DFT results

With HISS, we obtain for AgAl2S4 (P-42m) (biaxially strained by +1.5% in the (001) plane) a calculated energy band gap of 0.00 eV.

Calculations on Al3AsB2Sb4 (Cm) with TPSSh yield a calculated energy band gap of 0.40 eV.

Experimentally, unstrained Si2Zr (Cmcm) has a band gap of 0 eV (metallic, no gap). Calculations on C49 Si2Zr (biaxially strained by -1% in the (010) plane) with vdW-DF-cx yield a calculated energy band gap of 0.00 eV.

Calculations on LaP2Sc (R-3m) (at the lattice parameters of LaYP2) with r2SCAN+rVV10 yield a calculated energy band gap of 0.00 eV.

With GW (G0W0@r2SCAN), we obtain for MgCd6ZnS8 (P-42m) a calculated energy band gap of 2.64 eV.

Calculations on WZn6 (Fm-3m) with HSE yield a calculated energy band gap of 0.00 eV.

Calculations on Ag3CuSr4Zn2 (Cm) with GGA-PBEsol yield a calculated energy band gap of 0.00 eV.

As measured, AgGaO2 (Pna21) has a band gap of 2.18 eV (β, cristobalite structure). Calculations on beta-AgGaO2 with HSEsol yield a calculated energy band gap of 1.74 eV.

Calculations on Pb3SSe2 (P-3m1) (biaxially strained by +1.5% in the (0001) plane) with PBEsol0 yield a calculated energy band gap of 1.07 eV.

Calculations on CoIrNiSi6 (P3m1) with HSE yield a calculated energy band gap of 0.00 eV.

With HSE12, we obtain for HfNbPt2S8 (C2/m) a calculated energy band gap of 0.00 eV.

With GW (G0W0@r2SCAN), we obtain for zinc-blende SiSn a calculated energy band gap of 1.11 eV.

With PBEsol+DMFT, we obtain for Co8Ru (I4/mmm) a calculated energy band gap of 0.00 eV.

Calculations on Au3Zn8 (C2/m) with HSE yield a calculated energy band gap of 0.00 eV.

Calculations on V6NO (R-3) with r2SCAN+rVV10 yield a calculated energy band gap of 0.00 eV.

With BEEF-vdW, we obtain for PbSnBeSe3 (I4mm) (remark: doubtful: the gap is so narrow that the bands may be crossed or inverted) a calculated energy band gap of 0.10 eV.